Calculations on MgAuBiTe3 (P21/m) with MS0 yield a density of electronic states g(E) within roughly 0.4 eV on either side of the Fermi level of 0.244 states/eV per atom.

Calculations on Sr6InAl(100) surface (I4/mmm) (11.4 Å thick) with DFT-PBEsol yield a work function Φ of 2.72 eV.

With DFT-r2SCAN, we obtain for Sr3Mn2FeO9 (P3m1) a largest local magnetic moment (spin contribution) of 3.196 Bohr magnetons.

With DFT-PBEsol, we obtain for Be incorporated on the Mn sublattice (Be_Mn) in manganese aluminum (Pm-3m) (6.25% Be-doped) a density of electronic states g(E) within roughly 0.4 eV on either side of the Fermi level of 0.948 states/eV per atom, a DOS spin polarization near EF of -69.17 %, a cell spin magnetic moment of 27.67 Bohr magnetons and a largest local magnetic moment (spin contribution) of 2.099 Bohr magnetons.

Calculations on Nb incorporated on the Zr sublattice (Nb_Zr) (site 2 of 2) in HfZr4N5 (I4/mmm) (25% Nb-doped) with LDA (VWN) (remark: doubtful: the average over energy may be far from the value at the Fermi level itself, and can even change the other way) yield a density of electronic states g(E) within roughly 0.4 eV on either side of the Fermi level of 0.330 states/eV per atom.

Calculations on HfTiAuCu(110) surface (P4mm) (6.9 Å thick) with r2SCAN+SOC yield a work function Φ of 4.37 eV.

With DFT-HSE06, we obtain for the (11-20) surface of YHfN2 (R-3m) (9.8 Å film) (remark: doubtful) a density of electronic states g(E) within roughly 0.2 eV on either side of the Fermi level of 0.272 states/eV per atom.

Calculations on AuAl8(100) surface (I4/mmm) (8.5 Å thick) with DFT-HSE06 yield a calculated VBM–CBM gap of 0.00 eV.